DFT results

| crystal | space group | case | method | remark | result | experiment |
|---|---|---|---|---|---|---|
| AuHgPb8 | C222 | on the lattice of AuHgSn8 | PBE | doubtful | DOS at the Fermi level 0.332 states/eV per atom | - |
| ZrTaC2 | P4/mmm | - | PBE | - | DOS at the Fermi level 0.289 states/eV per atom; mean Fermi speed 7.454 10⁵ m/s | - |
| Cs2FeCl4 | I4/mmm | - | LDA | - | DOS at the Fermi level 0.791 states/eV per atom; spin polarisation in the vicinity of the Fermi level -100 %; max. atomic spin moment ms 3.531 Bohr magnetons | - |
| NiAg | P-6m2 | - | r2SCAN | - | DOS at the Fermi level 0.842 states/eV per atom; mean Fermi speed 3.472 10⁵ m/s | - |
| simple cubic elemental bismuth | - | under 0.5 GPa | r2SCAN | - | DOS at the Fermi level 0.532 states/eV per atom; mean Fermi speed 17.75 10⁵ m/s; Voigt–Reuss–Hill shear modulus 20.45 GPa; VRH-averaged elastic modulus E 54.43 GPa; C11 136.2 GPa; C12 12.32 GPa | Bi (R-3m) at ambient pressure: shear modulus 12 GPa, Young's modulus 32 GPa (in tension) |
| NiCu | Cmmm | - | PBE | - | DOS at the Fermi level 0.788 states/eV per atom; mean Fermi speed 3.561 10⁵ m/s | - |
| NbMoSe3S | P3m1 | (0001) plane strained biaxially by +3% | PBEsol | - | DOS at the Fermi level 0.522 states/eV per atom | - |
| AgCuAl2 | P2/m | - | r2SCAN | - | DOS at the Fermi level 0.284 states/eV per atom; mean Fermi speed 9.301 10⁵ m/s | - |
| ThCr2Si2-type BaNi2As2 | - | - | r2SCAN | - | DOS at the Fermi level 0.700 states/eV per atom | - |
| TaP | P-6m2 | - | r2SCAN+SOC | - | DOS at the Fermi level 0.147 states/eV per atom | - |
| PbSiGe2 | P3m1 | -0.75% biaxial strain in the (0001) plane | PBE | - | DOS at the Fermi level 0.235 states/eV per atom; total energy per atom referenced to zero strain 1.136 meV atom⁻¹; ⟨σ∥⟩ (tension positive) -0.777 GPa | - |
| CsAg4Se3 | P4/mmm | - | RPBE | - | DOS at the Fermi level 0.384 states/eV per atom | - |
| EuCdTi2O6 | Fm-3m | under 12 GPa | PBEsol | - | DOS at the Fermi level 0.447 states/eV per atom; spin polarisation in the vicinity of the Fermi level 85.94 %; max. atomic spin moment ms 6.417 Bohr magnetons | - |
| ZnSiS3 | - | nanosheet | LDA | - | DOS at the Fermi level 0.224 states/eV per atom | - |
| PtSeTe | P3m1 | - | PBE+D3(BJ) | - | DOS at the Fermi level 0.356 states/eV per atom | - |
| InAg3O2 | R-3m | - | r2SCAN+D3(BJ)-ATM | - | DOS at the Fermi level 0.116 states/eV per atom | - |